Simulation summary

With DFT-PBEsol, we obtain for the (100) surface of InBi [P4/nmm] (9.8 Å film) a nearest-neighbor distance averaged over all atoms of 3.098 Å, a z_max − z_min of the slab's atomic positions of 7.220 Å and a smallest interatomic separation of 3.093 Å. Calculations on the (11-20) surface of layered LiCoO2 [R-3m] (5.7 Å film) with DFT-PBE yield a nearest-neighbor distance averaged over all atoms of 1.886 Å, a z_max − z_min of the slab's atomic positions of 4.141 Å and a smallest interatomic separation of 1.858 Å. Calculations on the (11-20) Al2GaAs3 surface [#156] (8.0 Å thin film) with DFT-PBEsol yield a nearest-neighbor distance averaged over all atoms of 2.443 Å, a z_max − z_min of the slab's atomic positions of 6.551 Å and a smallest interatomic separation of 2.429 Å. Calculations on the (11-20) PtSeTe surface [#156] (7.9 Å thin film) with DFT-PBEsol yield a nearest-neighbor distance averaged over all atoms of 2.510 Å, a z_max − z_min of the slab's atomic positions of 5.998 Å and a smallest interatomic separation of 2.420 Å. With DFT-PBE, we obtain for the (110) surface of Hf2RuNi [Fm-3m] (6.8 Å film) a nearest-neighbor distance averaged over all atoms of 2.713 Å, a z_max − z_min of the slab's atomic positions of 4.597 Å and a smallest interatomic separation of 2.631 Å. With DFT-PBE, we obtain for the (10-10) hcp aluminum surface (9.9 Å thin film) a nearest-neighbor distance averaged over all atoms of 2.799 Å, a z_max − z_min of the slab's atomic positions of 7.971 Å and a smallest interatomic separation of 2.782 Å. With DFT-PBEsol, we obtain for a (010) thin film of NiSi2P3 (slab thickness of about 11 Å, indexed in the ordered cell, P atoms nearest the surface replaced with As) a nearest-neighbor distance averaged over all atoms of 2.272 Å, a geometric thickness (center to center of the outermost atoms) of 10.36 Å and a nearest-neighbor distance between a substituted site and the rest of the film of 2.329 Å. With DFT-PBE, we obtain for the (001) surface of S [Cmmm] (7.7 Å film) a nearest-neighbor distance averaged over all atoms of 2.364 Å, a z_max − z_min of the slab's atomic positions of 4.729 Å and a smallest interatomic separation of 2.364 Å.